ZrN in Fm-3m, isotropic in-plane tensile strain, (110) orientation, out-of-plane lattice spacing optimized by r2SCAN (remark: past the first instability in r2SCAN) → distance between the Zr-N neighbours that the load stretches most (at 22% biaxial strain) 2.797 Å, distance between the Zr-N neighbours that the load stretches most (at 24% biaxial strain) 2.843 Å, distance between the Zr-N neighbours that the load stretches most (at 26% biaxial strain) 2.889 Å, distance between the Zr-N neighbours that the load stretches most (at 28% biaxial strain) 2.935 Å, distance between the Zr-N neighbours that the load stretches most (at 30% biaxial strain) 2.981 Å